Calculated properties

CCSD(T)//ωB97X-D3(BJ) run on the gas-phase ion-pair formation e⁻ + GeMeI3 → GeMeI2⁺ + I⁻ + e⁻ (remark: not checked against measurements) finished: thermochemical threshold at 0 K = 6.82 eV
r²SCAN-D4//ωB97X-D3(BJ) run on gas-phase dissociative ionization e⁻ + HfCl2(OiPr) → HfCl(OiPr) + Cl⁺ + 2 e⁻ (remark: not checked against measurements; the spin-orbit correction may lower a closed shell slightly too much) finished: thermochemical threshold at 0 K = 18.47 eV
B2GP-PLYP-D3(BJ)//ωB97X-D3(BJ) run on loss of O⁻ from ScOCl on gas-phase electron attachment to leave neutral ScCl (remark: not checked against measurements; a ground state's spin is unsure) finished: thermochemical threshold at 0 K = 5.79 eV
B2GP-PLYP-D3(BJ)//ωB97X-D3(BJ) run on FeCl2(CO)⁻ formation from gaseous FeCl2(CO)2 by electron-induced dipolar dissociation with loss of CO⁺ (remark: not checked against measurements; spin-contaminated) finished: thermochemical threshold at 0 K = 12.57 eV